First-principles data

compound; space group; system; functional; remark; result
Pd₂B(001) slab; Pnnm; 4.7 Å thick layer; GGA-PBEsol; -; density of states within about 0.2 eV of the Fermi level 0.457 states/eV per atom
TiCrCl₆; -; isolated sheet; PBEsol+SOC; -; ionization potential 5.16 eV
ZnTiO₃; Cmc2₁; -; r²SCAN; -; volume 10.5 Å³ per atom
HfSi₂; C2/c; Zn-on-Si substitution (next to 6 Hf and 2 Si), sublattice concentration 1/20; GGA-PBEsol; -; substitution energy 0.25 eV
LaZn₂In; -; (001) surface slab, film thickness ~8 Å, plane indexed on the ordered lattice; r²SCAN; -; work function 3.47 eV
Ni₆Zn₂C(111) slab; Fm3̄m; 8.3 Å thick layer; r²SCAN; doubtful; density of states within about 0.2 eV of the Fermi level 0.644 states/eV per atom
CaZrAs2O8; C2/m; -; MACE-MPA-0 (machine-learned potential); -; energy of formation -2.30 eV per atom
Ti3Ni; Cmcm; -; LDA; doubtful: it includes the strain energy of another functional's geometry; energy of formation -0.15 eV per atom